DFT results

We ran r2SCAN meta-GGA on Ba2IrPtZn6 (Fm-3m) and found that its theoretical density is 7.54 g/cm3.
We ran r2SCAN meta-GGA on CoPd2Se4 (Imma) and found that its cobalt electric field gradient (V_zz) is -2.19 ×10²¹ V/m², its quadrupole asymmetry parameter for cobalt is 0.68, its magnitude of the Co quadrupole coupling constant is 22.2 MHz and its highest-frequency Co NQR line is 4.53 MHz.
When MgGe2O5 (P-1) is calculated with r2SCAN meta-GGA, the n-type DOS effective mass is 0.34 m_0, the effective density of states for electrons at T = 300 K is 5e+18 per cm³, the energy difference between the first and second conduction bands is 2.51 eV, the m_h* is 4.2 m_0, the m_h* (DOS) is 6.1 m_0 and the effective DOS N_v (T = 300 K) is 3.7e+20 per cm³.
We ran r2SCAN meta-GGA on Ca2Ag5Ga2 (P4/mmm) and found that its absorption cross section per particle volume (C_abs/V) for a small sphere immersed in water, 400 to 700 nm is 26 μm²/μm³ and its absorption cross section per particle volume (C_abs/V) for a small sphere immersed in water, 700 to 1350 nm is 3.9 μm²/μm³.
We ran r2SCAN+rVV10 on TlPbSbBr6 (P-31c) and found that its thallium electric field gradient (V_zz) is 1.45 ×10²¹ V/m², its quadrupole asymmetry parameter for thallium is 0.00, its lead electric field gradient (V_zz) is 2.99 ×10²¹ V/m², its quadrupole asymmetry parameter for lead is 0.00, its antimony electric field gradient (V_zz) is 0.22 ×10²¹ V/m² and its quadrupole asymmetry parameter for antimony is 0.00.
When Mg2MnMoO6 (P1) is calculated with r2SCAN+U, the average volume per atom is 10.5 Å³/atom.
When Sr2ScP2 (Ibam) is calculated with r2SCAN+rVV10, the Sc 3d orbital occupancy per atom is 2.0, the mean energy of the filled scandium 3d states measured from the Fermi level is -2.40 eV, the P 3p orbital occupancy per atom is 4.6 and the mean energy of the filled phosphorus 3p states measured from the Fermi level is -3.14 eV.
We ran r2SCAN shifted to the HSE06 gap + spin-orbit coupling on CsPbGaF6 (P312) and found that its absorption threshold for vertical transitions at α = 1 μm⁻¹ is 5.76 eV, its computed absorption onset relative to the band gap is 0.27 eV, its absorption threshold for vertical transitions at α = 10 μm⁻¹ is 5.78 eV, its absorption coefficient at 589 nm from direct transitions is 0.00 per μm and its maximum theoretical PV efficiency for a 0.5-micrometer-thick absorber (direct absorption only) is 0.0 %.
We ran r2SCAN meta-GGA on TaRhB (Cmcm) and found that its average volume per atom is 12.2 Å³/atom.
We ran r2SCAN+rVV10 on Zn(C2NF3)2(AsF6)2 (P21/c) and found that its As 4p orbital occupancy per atom is 0.9, its mean energy of the filled arsenic 4p states measured from the valence band edge is -4.67 eV, its N 2p orbital occupancy per atom is 3.6, its mean energy of the filled nitrogen 2p states measured from the valence band edge is -2.28 eV, its F 2p orbital occupancy per atom is 5.5 and its mean energy of the filled fluorine 2p states measured from the valence band edge is -2.28 eV.
When TlNdSe2 (R-3m) is calculated with r2SCAN+rVV10 shifted to the HSE06 gap (remark: 4f levels left out), the computed absorption onset relative to the band gap is 0.90 eV, the absorption threshold for vertical transitions at α = 10 μm⁻¹ is 3.32 eV, the absorption coefficient at 589 nm from direct transitions is 0.00 per μm and the maximum theoretical PV efficiency for a 0.5-micrometer-thick absorber (direct absorption only) is 6.7 %.
We ran r2SCAN meta-GGA on K2Mg(SeO3)2 (R-3m) and found that its basal-plane hole effective mass is 5.8 m_0 and its c-axis hole effective mass is 8.5 m_0.
We ran r2SCAN+rVV10 on Y5As4Te (C2/m) and found that its interband contribution to ε_2 at 3 eV is 9.8 and its interband contribution to ε_2 at 5 eV is 9.6.
When Rb3ScSb2 (Ibam) is calculated with r2SCAN+rVV10, the mean atoms-in-molecules (AIM) charge on Rb is 0.73 e, the mean atoms-in-molecules (AIM) charge on Sc is 1.55 e and the mean atoms-in-molecules (AIM) charge on Sb is -1.87 e.
We ran r2SCAN+rVV10 on SrCuAgSb2 (I-4m2) and found that its plasma frequency ω_p is 3.34 eV, its Fermi velocity v_F (rms) is 5.09 ×10⁵ m/s, its figure of merit ρ_0λ is 25.2 ×10⁻¹⁶ Ω m², its plasma frequency along the direction where it is lowest is 3.31 eV, its ħω_p (max) is 3.35 eV and its ρλ product along the best axis is 23.2 ×10⁻¹⁶ Ω m².
When Sc2Co2Si (C2/c) is calculated with r2SCAN meta-GGA, the magnitude of the Co quadrupole coupling constant is 6.87 MHz, the highest-frequency Co NQR line is 1.45 MHz, the silicon electric field gradient (V_zz) is -3.08 ×10²¹ V/m² and the quadrupole asymmetry parameter for silicon is 0.29.
We ran r2SCAN+U on SrLaMnSbO6 (Pc) and found that its stiffness matrix element C44 is 80.3 GPa, its stiffness matrix element C55 is 71.7 GPa, its stiffness matrix element C66 is 56.3 GPa, its stiffness matrix element C15 is 2.3 GPa, its stiffness matrix element C25 is -4.4 GPa and its stiffness matrix element C35 is 4.3 GPa.
When K2Tl2SnBr6 (C2/m) is calculated with r2SCAN+rVV10, the mean atoms-in-molecules (AIM) charge on K is 0.84 e, the mean atoms-in-molecules (AIM) charge on Tl is 0.68 e, the mean atoms-in-molecules (AIM) charge on Sn is 1.19 e and the mean atoms-in-molecules (AIM) charge on Br is -0.70 e.
We ran r2SCAN+rVV10 on PbRuCl6 (C2/m) and found that its mean energy of the filled chlorine 3p states measured from the valence band edge is -2.76 eV.
We ran r2SCAN meta-GGA on Mn2Co5GeB2 (P4/mbm) and found that its manganese electric field gradient (V_zz) is 2.88 ×10²¹ V/m², its quadrupole asymmetry parameter for manganese is 0.89, its magnitude of the Mn quadrupole coupling constant is 23.0 MHz, its highest-frequency Mn NQR line is 6.19 MHz, its germanium electric field gradient (V_zz) is 5.44 ×10²¹ V/m² and its quadrupole asymmetry parameter for germanium is 0.00.
We ran r2SCAN meta-GGA on Sc6Zn5Ga (Cmmm) and found that its gallium electric field gradient (V_zz) is -0.21 ×10²¹ V/m², its quadrupole asymmetry parameter for gallium is 0.79, its magnitude of the Ga quadrupole coupling constant is 0.889 MHz and its highest-frequency Ga NQR line is 0.489 MHz.
When C4H5CdClN2O3 (P21/c) is calculated with r2SCAN+rVV10, the shortest H–Cl bond length is 2.27 Å and the shortest Cd–N bond length is 2.28 Å.
When La3BiPO (P2_1/m) is calculated with r2SCAN+rVV10, the plasma frequency ω_p is 2.09 eV, the Fermi velocity v_F (rms) is 3.39 ×10⁵ m/s, the figure of merit ρ_0λ is 40.1 ×10⁻¹⁶ Ω m², the plasma frequency along the direction where it is lowest is 1.65 eV, the ħω_p (max) is 2.33 eV and the ρλ product along the best axis is 31.9 ×10⁻¹⁶ Ω m².
When Li2PmCoH8 (P-3m1) is calculated with r2SCAN shifted to the HSE06 gap (remark: 4f levels left out), the computed absorption onset relative to the band gap is 0.71 eV, the absorption threshold for vertical transitions at α = 10 μm⁻¹ is 2.90 eV, the absorption coefficient at 589 nm from direct transitions is 0.00 per μm and the maximum theoretical PV efficiency for a 0.5-micrometer-thick absorber (direct absorption only) is 5.2 %.